Relaxed structures from a DFT study of C on Si's site at the Frank partial of vacancy type in Si (Fd-3m)

They can include metastable forms and reference structures, such as a clean host or a free molecule. Learned potentials proposed many of the starting structures, and made any amorphous part.

The defect in the dipole's cell (CSi615, charge +2), relaxed in r2SCAN:
616
Lattice="21.269 -20.057 -2.2998 19.0102 20.057 1.6686 0 0 15.3992" pbc="T T T"
Si 31.858 -7.039 -0.553
Si 34.038 -6.045 -0.588
Si 34.046 -3.65 -0.612
Si 29.584 -3.122 -0.609
Si 36.281 -2.791 -0.62
Si 23.001 -13.379 -0.36
Si 23.031 -11.025 -0.363
Si 29.714 -10.58 -0.446
Si 25.258 -10.146 -0.392
Si 25.29 -7.784 -0.39
Si 20.736 -7.298 -0.355
Si 27.471 -6.76 -0.423
Si 27.493 -4.372 -0.402
Si 22.926 -4.209 -0.357
Si 18.591 -1.138 -0.362
Si 18.444 -17.279 -0.338
Si 20.717 -16.524 -0.346
Si 20.747 -14.172 -0.339
Si 16.185 -13.33 -0.301
Si 16.199 -10.967 -0.293
Si 18.482 -10.345 -0.327
Si 18.496 -8.026 -0.334
Si 14.018 -6.887 -0.293
Si 20.727 -4.991 -0.35
Si 14.033 -4.55 -0.33
Si 16.341 -4.174 -0.342
Si 22.748 -1.929 -0.279
Si 11.76 -9.727 -0.195
Si 11.726 -7.335 -0.162
Si 24.856 -1.102 -0.208
Si 7.359 -6.059 -0.084
Si 7.39 -3.638 -0.042
Si 9.659 -2.889 -0.046
Si 2.824 -0.381 0.041
Si 24.83 1.156 -0.002
Si 27.109 1.386 0.039
Si 7.314 0.446 0.127
Si 9.552 -0.345 0.243
Si 30.715 0.362 1.086
Si 32.954 -0.432 1.201
Si 30.725 -3.868 1.327
Si 32.911 -2.866 1.311
Si 13.171 -1.365 1.275
Si 39.707 -0.383 1.304
Si 37.457 0.392 1.281
Si 30.718 -6.302 1.374
Si 15.449 -1.141 1.438
Si 30.614 2.889 1.37
Si 32.884 3.646 1.368
Si 32.92 6.063 1.408
Si 26.373 -13.247 1.537
Si 26.399 -10.868 1.526
Si 28.577 -9.863 1.484
Si 28.612 -7.47 1.481
Si 24.122 -7.126 1.543
Si 15.436 1.126 1.527
Si 28.553 7.333 1.488
Si 28.521 9.726 1.52
Si 21.867 -17.287 1.576
Si 24.125 -16.486 1.569
Si 17.323 -14.128 1.615
Si 24.146 -14.121 1.562
Si 19.6 -13.423 1.59
Si 19.627 -11.083 1.592
Si 21.879 -10.311 1.567
Si 15.101 -10.112 1.639
Si 21.899 -7.977 1.566
Si 15.1 -7.764 1.627
Si 17.393 -7.251 1.594
Si 17.414 -4.951 1.584
Si 24.119 -4.797 1.558
Si 19.634 -4.23 1.579
Si 26.286 -3.816 1.556
Si 12.963 -3.656 1.591
Si 19.59 -1.926 1.572
Si 21.728 -1.146 1.637
Si 17.545 1.948 1.604
Si 26.245 4.582 1.649
Si 26.257 6.91 1.609
Si 21.803 10.348 1.648
Si 24.082 10.976 1.615
Si 24.093 13.338 1.624
Si 12.824 -10.673 1.712
Si 21.791 1.151 1.737
Si 23.973 4.069 1.73
Si 17.361 4.227 1.681
Si 12.777 4.426 1.738
Si 19.564 5 1.677
Si 19.55 7.307 1.678
Si 14.995 7.809 1.714
Si 21.791 8.027 1.655
Si 15.024 10.169 1.715
Si 17.253 11.04 1.686
Si 17.281 13.393 1.682
Si 19.538 14.18 1.662
Si 19.565 16.532 1.668
Si 21.837 17.29 1.661
Si 8.413 -7.003 1.825
Si 10.658 -6.375 1.787
Si 10.659 -3.953 1.837
Si 26.016 -1.522 1.755
Si 12.803 6.805 1.754
Si 10.565 10.611 1.769
Si 3.977 -3.553 1.911
Si 6.247 -2.803 1.899
Si 3.999 2.804 1.944
Si 10.693 3.155 1.932
Si 6.233 3.669 1.934
Si 6.243 6.065 1.91
Si 8.42 7.069 1.876
Si 6.201 -0.388 2.027
Si 27.632 0.169 2.041
Si 3.961 0.41 1.978
Si 23.989 1.776 2.083
Si 10.568 0.689 2.224
Si 29.672 -0.626 2.971
Si 12.609 -0.111 3.145
Si 34.079 0.402 3.144
Si 34.047 -3.65 3.24
Si 29.575 -3.106 3.241
Si 36.282 -2.791 3.23
Si 36.319 -0.397 3.194
Si 31.859 -7.039 3.297
Si 34.039 -6.045 3.263
Si 34.034 2.816 3.273
Si 36.305 3.565 3.262
Si 29.575 3.899 3.344
Si 31.847 6.987 3.348
Si 29.714 -10.58 3.404
Si 27.477 -6.776 3.416
Si 27.504 -4.396 3.431
Si 16.439 -1.906 3.383
Si 29.597 6.34 3.387
Si 18.445 -17.28 3.512
Si 20.717 -16.524 3.504
Si 20.746 -14.173 3.51
Si 23.001 -13.38 3.489
Si 16.19 -13.323 3.546
Si 23.032 -11.027 3.485
Si 18.49 -10.333 3.521
Si 25.258 -10.15 3.456
Si 18.509 -8.009 3.514
Si 25.29 -7.789 3.457
Si 20.752 -7.269 3.494
Si 20.755 -4.952 3.499
Si 14.029 -4.553 3.518
Si 16.336 -4.178 3.506
Si 22.962 -4.147 3.491
Si 18.581 -1.141 3.487
Si 18.538 1.16 3.533
Si 14.233 1.587 3.452
Si 25.178 7.773 3.543
Si 25.172 10.117 3.533
Si 27.449 10.664 3.46
Si 16.205 -10.959 3.555
Si 14.016 -6.889 3.556
Si 22.784 -1.852 3.563
Si 24.824 -0.814 3.649
Si 20.682 1.925 3.598
Si 27.249 3.647 3.574
Si 13.978 3.873 3.639
Si 20.66 4.234 3.595
Si 16.167 4.822 3.616
Si 22.88 4.956 3.59
Si 16.162 7.149 3.632
Si 22.892 7.255 3.576
Si 18.389 7.993 3.607
Si 18.405 10.326 3.606
Si 13.884 10.889 3.646
Si 20.661 11.089 3.58
Si 13.909 13.266 3.635
Si 20.685 13.431 3.582
Si 16.137 14.135 3.611
Si 22.96 14.139 3.558
Si 16.157 16.498 3.604
Si 18.415 17.296 3.597
Si 11.759 -9.728 3.653
Si 11.725 -7.336 3.686
C 24.833 1.103 3.718
Si 11.668 7.5 3.692
Si 11.703 9.892 3.688
Si 7.359 -6.059 3.766
Si 7.39 -3.638 3.808
Si 9.66 -2.889 3.804
Si 26.744 1.383 3.816
Si 9.561 6.336 3.801
Si 2.825 -0.381 3.892
Si 0.574 0.392 3.869
Si 7.368 2.883 3.863
Si 9.549 3.903 3.851
Si 7.315 0.446 3.977
Si 9.552 -0.345 4.093
Si 30.73 0.377 4.934
Si 32.966 -0.426 5.044
Si 13.171 -1.367 5.127
Si 37.457 0.392 5.131
Si 30.717 -6.3 5.22
Si 30.722 -3.864 5.17
Si 32.909 -2.861 5.159
Si 39.707 -0.384 5.155
Si 30.621 2.898 5.227
Si 32.891 3.651 5.214
Si 28.576 -9.862 5.335
Si 28.611 -7.468 5.329
Si 15.449 -1.141 5.289
Si 23.985 1.781 5.313
Si 32.924 6.068 5.256
Si 28.553 7.334 5.333
Si 21.867 -17.287 5.426
Si 24.124 -16.486 5.419
Si 24.146 -14.121 5.411
Si 19.599 -13.423 5.438
Si 26.372 -13.246 5.387
Si 19.626 -11.083 5.441
Si 26.399 -10.868 5.376
Si 21.879 -10.312 5.413
Si 21.898 -7.978 5.413
Si 17.397 -7.247 5.442
Si 24.121 -7.128 5.386
Si 17.415 -4.949 5.43
Si 24.117 -4.799 5.404
Si 19.635 -4.23 5.426
Si 26.282 -3.816 5.352
Si 12.964 -3.658 5.442
Si 19.588 -1.928 5.42
Si 15.438 1.126 5.384
Si 28.52 9.727 5.366
Si 17.323 -14.127 5.463
Si 15.112 -10.101 5.488
Si 15.105 -7.756 5.475
Si 26.013 -1.523 5.533
Si 21.726 -1.153 5.482
Si 21.78 1.145 5.483
Si 17.549 1.947 5.459
Si 23.969 4.086 5.46
Si 17.362 4.226 5.53
Si 26.246 4.574 5.5
Si 19.564 5 5.519
Si 26.26 6.905 5.464
Si 19.55 7.307 5.526
Si 21.793 8.025 5.505
Si 21.803 10.346 5.501
Si 17.254 11.04 5.537
Si 24.082 10.976 5.466
Si 24.093 13.338 5.475
Si 17.282 13.393 5.533
Si 19.538 14.18 5.513
Si 19.566 16.532 5.519
Si 21.838 17.29 5.511
Si 12.836 -10.654 5.561
Si 10.658 -6.376 5.636
Si 12.778 4.425 5.59
Si 12.804 6.804 5.605
Si 14.995 7.808 5.565
Si 15.025 10.168 5.566
Si 10.566 10.61 5.619
Si 8.412 -7.005 5.674
Si 10.659 -3.954 5.687
Si 6.248 -2.803 5.75
Si 8.42 7.069 5.727
Si 3.977 -3.554 5.761
Si 27.618 0.176 5.803
Si 3.962 0.41 5.829
Si 4 2.804 5.794
Si 10.694 3.155 5.783
Si 6.234 3.669 5.785
Si 6.244 6.065 5.76
Si 6.203 -0.388 5.878
Si 10.569 0.688 6.074
Si 29.668 -0.639 6.768
Si 36.319 -0.397 7.044
Si 12.609 -0.112 6.997
Si 34.08 0.403 6.994
Si 31.858 -7.038 7.143
Si 34.038 -6.043 7.112
Si 34.045 -3.649 7.087
Si 29.569 -3.109 7.083
Si 36.281 -2.79 7.078
Si 34.033 2.817 7.123
Si 36.305 3.565 7.111
Si 16.448 -1.901 7.233
Si 29.623 3.967 7.189
Si 29.625 6.386 7.236
Si 31.871 7.013 7.197
Si 23.001 -13.379 7.338
Si 23.031 -11.025 7.334
Si 29.714 -10.58 7.253
Si 25.257 -10.146 7.304
Si 25.288 -7.784 7.304
Si 20.737 -7.298 7.344
Si 27.468 -6.757 7.256
Si 20.726 -4.991 7.349
Si 27.485 -4.369 7.262
Si 22.925 -4.21 7.34
Si 18.593 -1.139 7.338
Si 14.233 1.586 7.305
Si 27.448 10.66 7.309
Si 18.444 -17.279 7.361
Si 20.717 -16.523 7.353
Si 20.746 -14.172 7.359
Si 16.19 -13.326 7.397
Si 16.202 -10.964 7.405
Si 18.484 -10.344 7.371
Si 18.497 -8.024 7.364
Si 14.02 -6.885 7.406
Si 14.034 -4.549 7.369
Si 16.342 -4.174 7.355
Si 22.744 -1.931 7.408
Si 18.604 1.163 7.363
Si 24.83 1.165 7.448
Si 20.764 1.931 7.416
Si 27.317 3.671 7.422
Si 20.662 4.234 7.437
Si 22.897 4.889 7.402
Si 22.905 7.205 7.403
Si 25.181 7.766 7.393
Si 25.171 10.112 7.382
Si 20.661 11.089 7.431
Si 20.685 13.43 7.434
Si 22.96 14.139 7.408
Si 18.416 17.294 7.448
Si 11.764 -9.723 7.504
Si 11.728 -7.332 7.536
Si 24.85 -1.103 7.485
Si 13.98 3.872 7.49
Si 16.17 4.82 7.466
Si 16.164 7.148 7.482
Si 11.669 7.5 7.543
Si 18.391 7.991 7.457
Si 11.704 9.891 7.538
Si 18.406 10.325 7.457
Si 13.885 10.888 7.497
Si 13.91 13.265 7.486
Si 16.138 14.134 7.462
Si 16.157 16.498 7.454
Si 7.359 -6.06 7.615
Si 7.39 -3.639 7.657
Si 9.66 -2.889 7.654
Si 2.824 -0.382 7.742
Si 0.574 0.392 7.719
Si 27.1 1.379 7.714
Si 7.369 2.883 7.714
Si 9.55 3.903 7.702
Si 9.561 6.336 7.652
Si 7.316 0.445 7.829
Si 9.556 -0.345 7.945
Si 30.712 0.368 8.766
Si 32.955 -0.425 8.887
Si 30.722 -3.867 9.013
Si 32.907 -2.86 9.006
Si 13.176 -1.364 8.978
Si 39.707 -0.383 9.004
Si 37.456 0.393 8.98
Si 30.716 -6.3 9.066
Si 15.454 -1.142 9.138
Si 30.621 2.905 9.071
Si 32.891 3.651 9.065
Si 32.925 6.07 9.106
Si 26.371 -13.244 9.236
Si 26.398 -10.865 9.224
Si 28.573 -9.855 9.179
Si 28.606 -7.459 9.171
Si 24.121 -7.132 9.239
Si 26.299 -3.845 9.228
Si 15.465 1.125 9.22
Si 28.56 7.345 9.185
Si 28.522 9.735 9.217
Si 21.866 -17.286 9.276
Si 24.124 -16.485 9.268
Si 17.323 -14.128 9.314
Si 24.145 -14.12 9.261
Si 19.599 -13.425 9.289
Si 19.625 -11.086 9.291
Si 21.879 -10.315 9.265
Si 15.112 -10.101 9.338
Si 21.896 -7.982 9.264
Si 15.105 -7.755 9.326
Si 17.397 -7.247 9.293
Si 17.415 -4.948 9.282
Si 24.116 -4.804 9.256
Si 19.635 -4.23 9.278
Si 12.966 -3.655 9.293
Si 19.602 -1.923 9.272
Si 21.746 -1.15 9.333
Si 17.583 1.943 9.29
Si 26.256 4.563 9.346
Si 26.268 6.898 9.312
Si 21.804 8 9.34
Si 21.808 10.328 9.342
Si 24.083 10.972 9.315
Si 24.093 13.335 9.325
Si 12.836 -10.653 9.412
Si 26.052 -1.558 9.414
Si 21.722 1.152 9.378
Si 23.87 1.903 9.421
Si 17.368 4.22 9.377
Si 23.952 4.175 9.359
Si 12.781 4.424 9.441
Si 19.57 4.995 9.369
Si 19.556 7.302 9.373
Si 14.998 7.806 9.416
Si 15.026 10.167 9.417
Si 17.255 11.038 9.387
Si 17.283 13.391 9.384
Si 19.54 14.176 9.365
Si 19.566 16.53 9.371
Si 21.838 17.29 9.361
Si 8.413 -7.002 9.524
Si 10.66 -6.375 9.486
Si 10.661 -3.953 9.536
Si 12.806 6.803 9.456
Si 10.565 10.611 9.467
Si 3.977 -3.555 9.611
Si 6.247 -2.805 9.6
Si 3.999 2.804 9.644
Si 10.695 3.156 9.634
Si 6.233 3.669 9.635
Si 6.243 6.065 9.61
Si 8.419 7.07 9.577
Si 6.201 -0.388 9.727
Si 27.674 0.138 9.704
Si 3.961 0.41 9.679
Si 10.576 0.69 9.927
Si 29.709 -0.664 10.643
Si 12.624 -0.102 10.845
Si 34.073 0.402 10.841
Si 34.043 -3.648 10.935
Si 29.585 -3.126 10.939
Si 36.28 -2.79 10.927
Si 36.315 -0.397 10.892
Si 31.856 -7.037 10.992
Si 34.036 -6.043 10.961
Si 34.033 2.816 10.973
Si 36.304 3.564 10.962
Si 29.625 3.969 11.037
Si 31.873 7.014 11.048
Si 29.709 -10.572 11.102
Si 27.475 -6.775 11.116
Si 27.503 -4.396 11.13
Si 16.45 -1.903 11.084
Si 14.264 1.587 11.149
Si 29.627 6.388 11.086
Si 18.442 -17.28 11.212
Si 20.716 -16.525 11.204
Si 20.745 -14.173 11.21
Si 23 -13.381 11.189
Si 16.189 -13.327 11.247
Si 23.03 -11.028 11.186
Si 18.483 -10.345 11.222
Si 25.257 -10.149 11.156
Si 18.497 -8.025 11.215
Si 25.288 -7.788 11.157
Si 20.737 -7.299 11.194
Si 20.726 -4.992 11.2
Si 14.032 -4.55 11.219
Si 16.34 -4.175 11.207
Si 22.925 -4.212 11.192
Si 18.594 -1.139 11.189
Si 18.566 1.163 11.236
Si 25.182 7.765 11.243
Si 25.173 10.111 11.232
Si 27.449 10.664 11.16
Si 16.201 -10.964 11.256
Si 14.019 -6.886 11.256
Si 22.747 -1.932 11.264
Si 24.853 -1.103 11.338
Si 20.713 1.933 11.301
Si 27.32 3.675 11.277
Si 13.987 3.87 11.339
Si 20.658 4.238 11.295
Si 16.177 4.815 11.315
Si 22.881 4.942 11.292
Si 16.169 7.143 11.331
Si 22.895 7.242 11.278
Si 18.397 7.987 11.306
Si 18.409 10.32 11.306
Si 13.883 10.889 11.345
Si 20.669 11.07 11.28
Si 13.908 13.266 11.334
Si 20.689 13.417 11.282
Si 16.137 14.134 11.311
Si 22.96 14.137 11.257
Si 16.156 16.498 11.303
Si 18.415 17.296 11.296
Si 11.763 -9.723 11.355
Si 11.727 -7.332 11.387
Si 24.839 1.163 11.426
Si 11.668 7.501 11.391
Si 11.702 9.893 11.387
Si 7.359 -6.061 11.466
Si 7.39 -3.64 11.508
Si 9.66 -2.889 11.504
Si 9.56 6.338 11.502
Si 2.823 -0.381 11.592
Si 0.573 0.393 11.569
Si 27.117 1.384 11.58
Si 7.368 2.883 11.563
Si 9.548 3.904 11.551
Si 7.316 0.445 11.676
Si 9.553 -0.346 11.792
Si 30.727 0.366 12.627
Si 32.963 -0.428 12.744
Si 13.176 -1.363 12.824
Si 37.451 0.392 12.831
Si 30.718 -6.305 12.921
Si 30.727 -3.875 12.872
Si 32.911 -2.863 12.859
Si 39.703 -0.383 12.854
Si 30.622 2.904 12.92
Si 32.891 3.651 12.916
Si 28.574 -9.856 13.037
Si 28.607 -7.461 13.036
Si 15.454 -1.141 12.989
Si 32.925 6.069 12.957
Si 28.559 7.343 13.036
Si 21.867 -17.287 13.126
Si 24.124 -16.485 13.118
Si 24.146 -14.12 13.111
Si 19.598 -13.426 13.14
Si 26.372 -13.245 13.087
Si 19.625 -11.086 13.142
Si 26.398 -10.866 13.077
Si 21.878 -10.315 13.115
Si 21.897 -7.982 13.115
Si 17.396 -7.248 13.143
Si 24.121 -7.131 13.09
Si 17.415 -4.948 13.132
Si 24.118 -4.803 13.107
Si 19.634 -4.23 13.128
Si 26.303 -3.845 13.082
Si 12.965 -3.655 13.141
Si 19.604 -1.923 13.123
Si 15.462 1.125 13.089
Si 28.522 9.733 13.068
Si 17.321 -14.129 13.165
Si 15.111 -10.103 13.189
Si 15.105 -7.757 13.177
Si 21.747 -1.149 13.189
Si 21.721 1.154 13.243
Si 17.579 1.943 13.174
Si 17.368 4.221 13.234
Si 23.951 4.173 13.227
Si 26.255 4.564 13.202
Si 19.57 4.995 13.227
Si 26.267 6.899 13.163
Si 19.555 7.302 13.23
Si 21.803 8 13.223
Si 21.808 10.328 13.208
Si 17.255 11.038 13.235
Si 24.083 10.973 13.164
Si 24.093 13.336 13.174
Si 17.282 13.391 13.232
Si 19.539 14.177 13.209
Si 19.565 16.53 13.217
Si 21.837 17.29 13.21
Si 12.835 -10.655 13.262
Si 10.659 -6.376 13.337
Si 26.056 -1.558 13.267
Si 12.78 4.424 13.287
Si 12.805 6.803 13.302
Si 14.997 7.807 13.262
Si 15.025 10.167 13.264
Si 10.564 10.613 13.316
Si 8.413 -7.005 13.375
Si 10.66 -3.953 13.387
Si 6.247 -2.803 13.449
Si 23.868 1.904 13.385
Si 8.417 7.075 13.426
Si 3.977 -3.554 13.46
Si 3.962 0.41 13.528
Si 3.999 2.805 13.493
Si 10.695 3.154 13.481
Si 6.233 3.67 13.484
Si 6.242 6.067 13.459
Si 6.202 -0.387 13.576
Si 27.674 0.141 13.566
Si 10.568 0.687 13.773
Si 29.708 -0.662 14.499
Si 36.314 -0.397 14.746
Si 12.609 -0.111 14.692
Si 34.071 0.4 14.699
Si 34.03 2.814 14.825
Si 36.302 3.563 14.813
Si 16.447 -1.902 14.933
Si 29.622 3.963 14.888
Si 29.624 6.383 14.936
Si 31.87 7.011 14.898
Si 14.232 1.587 14.997
Si 27.448 10.66 15.012
Si 18.599 1.163 15.109
Si 27.316 3.677 15.132
Si 25.178 7.769 15.09
Si 25.17 10.114 15.081
Si 20.661 11.09 15.128
Si 20.685 13.431 15.13
Si 22.96 14.139 15.107
Si 18.414 17.294 15.145
Si 20.758 1.93 15.188
Si 13.98 3.873 15.188
Si 20.662 4.233 15.152
Si 16.17 4.821 15.165
Si 22.897 4.887 15.187
Si 16.163 7.149 15.18
Si 22.904 7.204 15.153
Si 11.668 7.501 15.239
Si 18.391 7.992 15.157
Si 11.702 9.893 15.236
Si 18.406 10.325 15.156
Si 13.883 10.888 15.194
Si 13.908 13.266 15.183
Si 16.136 14.134 15.159
Si 16.155 16.498 15.152
Si 9.56 6.338 15.348
Si 0.573 0.392 15.417
Si 7.368 2.883 15.412
Si 9.549 3.904 15.399
